Computed values

| Formula | Symmetry | Theory | Result |
|---|---|---|---|
| tetragonal PdPt₆Cu | P4/mmm, No. 123 | r2SCAN | N_4d(EF) of Pd in states/(eV·Pd atom) 1.01; N_5d(EF) of Pt in states/(eV·Pt atom) 1.04; N_3d(EF) of Cu in states/(eV·Cu atom) 0.23 |
| monoclinic ZrPdZn₂ | P2₁/m, No. 11 | r2SCAN | N_4d(EF) of Zr in states/(eV·Zr atom) 1.70; N_4d(EF) of Pd in states/(eV·Pd atom) 0.22; N_3d(EF) of Zn in states/(eV·Zn atom) 0.019 |
| orthorhombic La₂ScRhPd₂Sn₃ | Amm2, No. 38 | r2SCAN | N_5d(EF) of La in states/(eV·La atom) 0.54; N_4f(EF) of La in states/(eV·La atom) 0.057; N_3d(EF) of Sc in states/(eV·Sc atom) 0.60; N_4d(EF) of Rh in states/(eV·Rh atom) 0.27; N_4d(EF) of Pd in states/(eV·Pd atom) 0.11; N_5s(EF) of Sn in states/(eV·Sn atom) 0.016 |
| hexagonal SrNiP | P6₃/mmc, No. 194 | r2SCAN | N_4d(EF) of Sr in states/(eV·Sr atom) 0.25; N_3d(EF) of Ni in states/(eV·Ni atom) 1.12; N_3p(EF) of P in states/(eV·P atom) 0.56 |
| tetragonal MgTi₄Ir₅ | P4/mmm, No. 123 | r2SCAN | N_3d(EF) of Ti in states/(eV·Ti atom) 0.91; N_5d(EF) of Ir in states/(eV·Ir atom) 0.29 |
| orthorhombic La₂Ag₃In | Fmmm, No. 69 | r2SCAN | N_5d(EF) of La in states/(eV·La atom) 1.15; N_4f(EF) of La in states/(eV·La atom) 0.14; N_4d(EF) of Ag in states/(eV·Ag atom) 0.054; N_5s(EF) of In in states/(eV·In atom) 0.037; N_5p(EF) of In in states/(eV·In atom) 0.83 |
| ScAuZnGa | F-43m | r2SCAN | N_3d(EF) of Sc in states/(eV·Sc atom) 0.44; N_5d(EF) of Au in states/(eV·Au atom) 0.065; N_3d(EF) of Zn in states/(eV·Zn atom) 0.008; N_4s(EF) of Ga in states/(eV·Ga atom) 0.036; N_4p(EF) of Ga in states/(eV·Ga atom) 0.27 |
| VCo2Ga3 | P4/mmm | r2SCAN | N_3d(EF) of V in states/(eV·V atom) 0.50; N_3d(EF) of Co in states/(eV·Co atom) 0.51; N_4s(EF) of Ga in states/(eV·Ga atom) 0.007; N_4p(EF) of Ga in states/(eV·Ga atom) 0.081 |
| orthorhombic Sc₃P | Pnma, No. 62 | r2SCAN | N_3d(EF) of Sc in states/(eV·Sc atom) 0.63; N_3p(EF) of P in states/(eV·P atom) 0.029 |
| LaNi2Ga2 | P4/nmm | r2SCAN | N_5d(EF) of La in states/(eV·La atom) 0.78; N_4f(EF) of La in states/(eV·La atom) 0.080; N_3d(EF) of Ni in states/(eV·Ni atom) 0.57; N_4s(EF) of Ga in states/(eV·Ga atom) 0.050; N_4p(EF) of Ga in states/(eV·Ga atom) 0.56 |
| CsCl-type LaIn | Pm-3m | r2SCAN | N_5d(EF) of La in states/(eV·La atom) 0.56; N_4f(EF) of La in states/(eV·La atom) 0.052; N_5s(EF) of In in states/(eV·In atom) 0.034; N_5p(EF) of In in states/(eV·In atom) 0.18 |
| Y6Mg23S | Fm-3m | r2SCAN | N_4d(EF) of Y in states/(eV·Y atom) 1.41; N_3p(EF) of S in states/(eV·S atom) 0.055 |
| monoclinic Tl₃YbSe₃ | P2₁/m, No. 11 | r2SCAN+rVV10 | N_6s(EF) of Tl in states/(eV·Tl atom) 0.032; N_6p(EF) of Tl in states/(eV·Tl atom) 0.024; N_5d(EF) of Yb in states/(eV·Yb atom) 0.019; N_4f(EF) of Yb in states/(eV·Yb atom) 1.93; N_4p(EF) of Se in states/(eV·Se atom) 0.25 |
| tetragonal TaFe₂Pt | I4̄m2, No. 119 | r2SCAN | N_5d(EF) of Ta in states/(eV·Ta atom) 0.52; N_3d(EF) of Fe in states/(eV·Fe atom) 0.83; N_5d(EF) of Pt in states/(eV·Pt atom) 0.16 |
| monoclinic Sc₆P₂OS₃ | C2/m, No. 12 | r2SCAN | N_3d(EF) of Sc in states/(eV·Sc atom) 0.55; N_3p(EF) of P in states/(eV·P atom) 0.051; N_2p(EF) of O in states/(eV·O atom) 0.043; N_3p(EF) of S in states/(eV·S atom) 0.058 |
| Ge14Si15P3 | P1 | r2SCAN | N_4s(EF) of Ge in states/(eV·Ge atom) 0.059; N_4p(EF) of Ge in states/(eV·Ge atom) 0.098; N_3p(EF) of Si in states/(eV·Si atom) 0.11; N_3p(EF) of P in states/(eV·P atom) 0.12 |
| hexagonal Hf₂PdP₂ | P6₃/mmc, No. 194 | r2SCAN | N_5d(EF) of Hf in states/(eV·Hf atom) 0.32; N_4d(EF) of Pd in states/(eV·Pd atom) 0.059; N_3p(EF) of P in states/(eV·P atom) 0.035 |
| tetragonal Sc₅BTe₄ | I4/m, No. 87 | r2SCAN | N_3d(EF) of Sc in states/(eV·Sc atom) 0.61; N_2p(EF) of B in states/(eV·B atom) 0.043; N_5s(EF) of Te in states/(eV·Te atom) 0.002; N_5p(EF) of Te in states/(eV·Te atom) 0.030 |
| monoclinic MgAg₂Zn₂ | C2/m, No. 12 | r2SCAN | N_4d(EF) of Ag in states/(eV·Ag atom) 0.030; N_3d(EF) of Zn in states/(eV·Zn atom) 0.004 |
| hexagonal Nd₈CoGa₃ | P6₃mc, No. 186 | r2SCAN | N_5d(EF) of Nd in states/(eV·Nd atom) 0.26; N_3d(EF) of Co in states/(eV·Co atom) 0.15; N_4s(EF) of Ga in states/(eV·Ga atom) 0.010; N_4p(EF) of Ga in states/(eV·Ga atom) 0.15 |
| monoclinic Hf₂Co₃Zn₂ | C2/m, No. 12 | r2SCAN | N_5d(EF) of Hf in states/(eV·Hf atom) 0.27; N_3d(EF) of Co in states/(eV·Co atom) 0.20; N_3d(EF) of Zn in states/(eV·Zn atom) 0.007 |
| tetragonal ThPt₂Si₂ | P4/nmm, No. 129 | r2SCAN | N_6d(EF) of Th in states/(eV·Th atom) 0.30; N_5f(EF) of Th in states/(eV·Th atom) 0.19; N_5d(EF) of Pt in states/(eV·Pt atom) 0.19; N_3p(EF) of Si in states/(eV·Si atom) 0.20 |
| orthorhombic ordered V₃Ge₀.₇₅Si₀.₂₅ | Pmmm, No. 47 | r2SCAN | N_3d(EF) of V in states/(eV·V atom) 1.42; N_4s(EF) of Ge in states/(eV·Ge atom) 0.015; N_4p(EF) of Ge in states/(eV·Ge atom) 0.17; N_3p(EF) of Si in states/(eV·Si atom) 0.18 |
| La3Rh6Bi5 | Pmmn | r2SCAN | N_5d(EF) of La in states/(eV·La atom) 0.50; N_4f(EF) of La in states/(eV·La atom) 0.090; N_4d(EF) of Rh in states/(eV·Rh atom) 0.65; N_6s(EF) of Bi in states/(eV·Bi atom) 0.023; N_6p(EF) of Bi in states/(eV·Bi atom) 0.33 |